{"compound": "appearance of Cl⁺ from gaseous TeO2Cl under electron impact (co-products: TeO2 + 2 e⁻)", "method": "r²SCAN-D4//ωB97X-D3(BJ)", "remark": "not checked against measurements", "reaction threshold energy from thermochemistry at 0 K [eV]": 14.43}
{"compound": "appearance of H⁺ from gaseous CH2CN under electron impact (co-products: CHCN + 2 e⁻)", "system": "parent molecule: cyanomethyl radical", "method": "PBE0-D3(BJ)//ωB97X-D3(BJ)", "remark": "not checked against measurements", "reaction threshold energy from thermochemistry at 0 K [eV]": 17.90}
{"compound": "gas-phase dissociative ionization e⁻ + SrMe → Sr⁺ + CH3 + 2 e⁻", "method": "PBE0-D3(BJ)//ωB97X-D3(BJ)", "remark": "not checked against measurements", "reaction threshold energy from thermochemistry at 0 K [eV]": 7.15}
{"compound": "the gas-phase dissociative electron attachment e⁻ + Si(tBu)F3 → Si(tBu)F2⁻ + F", "method": "r²SCAN-D4//ωB97X-D3(BJ)", "remark": "not checked against measurements", "reaction threshold energy from thermochemistry at 0 K [eV]": 5.31}
{"compound": "the gas-phase ion-pair formation e⁻ + YCl → Y⁺ + Cl⁻ + e⁻", "method": "ωB97M-V//ωB97X-D3(BJ)", "remark": "not checked against measurements; a ground state's spin is unsure; spin-contaminated", "reaction threshold energy from thermochemistry at 0 K [eV]": 7.80}
{"compound": "gas-phase DEA reaction SnHBr + e⁻ → SnBr⁻ + H", "method": "ωB97M-V//ωB97X-D3(BJ)", "remark": "not checked against measurements", "reaction threshold energy from thermochemistry at 0 K [eV]": 1.12}
{"compound": "the gas-phase dissociative ionization e⁻ + InBr3(NHMe2) → InBr2(NHMe2)⁺ + Br + 2 e⁻", "method": "PBE0-D3(BJ)//ωB97X-D3(BJ)", "remark": "not checked against measurements", "reaction threshold energy from thermochemistry at 0 K [eV]": 10.09}
{"compound": "gas-phase dissociative electron attachment e⁻ + HNEt2 → CH3CH2NHCH2CH2 + H⁻", "system": "parent molecule: diethylamine", "method": "PBE0-D3(BJ)//ωB97X-D3(BJ)", "remark": "not checked against measurements", "reaction threshold energy from thermochemistry at 0 K [eV]": 3.57}
{"compound": "the gas-phase dissociative electron attachment e⁻ + Pt(CO)2(PH3) → Pt(CO)(PH3)⁻ + CO", "method": "ωB97M-V//ωB97X-D3(BJ)", "remark": "not checked against measurements", "reaction threshold energy from thermochemistry at 0 K [eV]": 0.89}
{"compound": "the gas-phase dissociative ionization e⁻ + Nb(SH)2 → Nb(SH) + SH⁺ + 2 e⁻", "method": "B2GP-PLYP-D3(BJ)//ωB97X-D3(BJ)", "remark": "not checked against measurements", "reaction threshold energy from thermochemistry at 0 K [eV]": 14.07}
{"compound": "appearance of F⁺ from gaseous BF(NH3) under electron impact (co-products: B(NH3) + 2 e⁻)", "method": "ωB97M-V//ωB97X-D3(BJ)", "remark": "not checked against measurements", "reaction threshold energy from thermochemistry at 0 K [eV]": 24.82}
{"compound": "electron-induced ion-pair dissociation of gaseous FeBr(CO) into CO⁺ and FeBr⁻", "method": "r²SCAN-D4//ωB97X-D3(BJ)", "remark": "not checked against measurements", "reaction threshold energy from thermochemistry at 0 K [eV]": 14.26}
{"compound": "gas-phase dissociative ionization e⁻ + Si(NMe2)3 → Si(NMe2)2⁺ + NMe2 + 2 e⁻", "method": "ωB97M-V//ωB97X-D3(BJ)", "remark": "not checked against measurements", "reaction threshold energy from thermochemistry at 0 K [eV]": 9.44}
{"compound": "the gas-phase ion-pair formation e⁻ + MoCl3 → MoCl2⁺ + Cl⁻ + e⁻", "method": "B2GP-PLYP-D3(BJ)//ωB97X-D3(BJ)", "remark": "not checked against measurements", "reaction threshold energy from thermochemistry at 0 K [eV]": 9.04}
{"compound": "electron-impact cracking of BH(NH2) gas to B(NH2)⁺ + H + 2e⁻", "method": "r²SCAN-D4//ωB97X-D3(BJ)", "remark": "not checked against measurements", "reaction threshold energy from thermochemistry at 0 K [eV]": 11.91}
{"compound": "gas-phase dissociative electron attachment e⁻ + Rh(OMe)3 → Rh(OMe)2⁻ (rearranged) + OCH3", "method": "CCSD(T)//ωB97X-D3(BJ)", "remark": "not checked against measurements; a large triples correction", "reaction threshold energy from thermochemistry at 0 K [eV]": 0.66}
{"compound": "gas-phase dissociative ionization e⁻ + Ta(NMe2)3 → Ta(NMe2)2⁺ + NMe2 + 2 e⁻", "method": "B2GP-PLYP-D3(BJ)//ωB97X-D3(BJ)", "remark": "not checked against measurements; a ground state's spin is unsure", "reaction threshold energy from thermochemistry at 0 K [eV]": 9.57}
{"compound": "appearance of Br⁺ from gaseous SiHFClBr under electron impact (co-products: SiHFCl + 2 e⁻)", "method": "r²SCAN-D4//ωB97X-D3(BJ)", "remark": "not checked against measurements", "reaction threshold energy from thermochemistry at 0 K [eV]": 15.84}
{"compound": "TeOCl + Cl⁻ channel of DEA to gaseous TeOCl2", "method": "r²SCAN-D4//ωB97X-D3(BJ)", "remark": "not checked against measurements", "reaction threshold energy from thermochemistry at 0 K [eV]": -0.91}
{"compound": "formation of the GeH3⁺/I⁻ ion pair in electron collisions with free GeH3I molecules", "method": "CCSD(T)//ωB97X-D3(BJ)", "remark": "not checked against measurements", "reaction threshold energy from thermochemistry at 0 K [eV]": 7.82}
{"compound": "the gas-phase dissociative electron attachment e⁻ + Hacac → CH3C(O)CHC(CH2)OH + H⁻", "system": "parent molecule: acetylacetone (enol)", "method": "B2GP-PLYP-D3(BJ)//ωB97X-D3(BJ)", "remark": "not checked against measurements", "reaction threshold energy from thermochemistry at 0 K [eV]": 3.35}
{"compound": "gas-phase dissociative electron attachment e⁻ + 1,3-C4H6 → CH2CHCHCH⁻ + H", "system": "parent molecule: 1,3-butadiene", "method": "r²SCAN-D4//ωB97X-D3(BJ)", "remark": "not checked against measurements", "reaction threshold energy from thermochemistry at 0 K [eV]": 3.61}
{"compound": "ionizing electron–molecule collision e + Mg(O2CH) → O2CH + Mg⁺ + 2e in the gas phase", "method": "PBE0-D3(BJ)//ωB97X-D3(BJ)", "remark": "not checked against measurements", "reaction threshold energy from thermochemistry at 0 K [eV]": 11.19}
{"compound": "electron-impact cracking of MoO2HCl gas to MoO2Cl⁺ + H + 2e⁻", "method": "r²SCAN-D4//ωB97X-D3(BJ)", "remark": "not checked against measurements", "reaction threshold energy from thermochemistry at 0 K [eV]": 12.19}